Computed values

Task: estimate the HSE06 result for Sr$_{2}$SbI (#166).
Answer: calculated min. direct gap 2.05 eV

Task: estimate the r2SCAN result for barium yttrium sulfide (Ba$_{2}$Y$_{2}$S$_{5}$) (#10).
Answer: calculated min. direct gap 1.49 eV

Q: What does HSE06 give for bismuth nickel oxide (Bi$_{2}$NiO$_{6}$) (#136)?
A: The calculated min. direct gap is 0.78 eV, the volumetric mass density is 8.49 g cm⁻³ and the formation energy with respect to competing phases is 72 meV per atom.

Task: estimate the r2SCAN+U result for calcium manganese fluoride (CaMn$_{2}$F$_{6}$) (#164).
Answer: calculated min. direct gap 4.62 eV